Computed values

With transition-state theory on HSE06-D3(BJ)//r²SCAN+rVV10, we obtain for tricarbonyl(trimethylenemethane)ruthenium adsorbed on a full inhibitor layer of butyltrihydroxysilane (bound by Si(nBu)(OH)3 + H* → SiC4H11O2* + H2O; 2.8 per nm²), less one molecule per cell, on amorphous SiO2 with 4.1 OH/nm² (10 Pa gas pressure, 1.45 nm² cell) (remark: not checked against measurements; one patch of a glass that a learned potential made; the slab has a lower form; with estimated vibrations) a log10 of the equilibrium fractional coverage by the intact molecule, ignoring reactions (250 °C) of -8.1.